| compound | symmetry | theory | G-modulus [GPa] | Young modulus [GPa] |
|---|---|---|---|---|
| tetragonal Ga₆NbZr | P4/mmm, No. 123 | r²SCAN | 95 | 225 |
| C15 Laves phase Pt₂Ba | - | r²SCAN | 42 | 112 |
| tetragonal Al₂MgSiN₄ | I4̄2m, No. 121 | r2SCAN+rVV10 | 120 | 300 |
| rhombohedral Pd₄Zr₃ | R3̄, No. 148 | r²SCAN | 32 | 91 |